low-density amorphous InGaZnO4 (4.75 g/cm³), O atom (neighbours Ga at 1.83 Å (which has 4 O), Zn at 1.86 Å (3 O), Ga at 1.92 Å (3 O); 2.27 Å from the defect) at an O vacancy (charge 0; the missing O was bonded to 1 In, 1 Ga and 1 Zn; nearest metals Ga at 1.5 Å, In at 1.9 Å, Zn at 2.2 Å, Ga at 3.3 Å and Ga at 3.4 Å), spectrum broadened by 1 eV, photon energies calibrated using the experimental ZnO peak | LAK with a full core hole on r²SCAN geometries (remark: not checked against measurements; a learned potential made the glass) | peak cross-section of the O K-edge absorption (1st of 2 peaks) 0.97 Mb | peak cross-section of the O K-edge absorption (2nd of 2 peaks) 0.94 Mb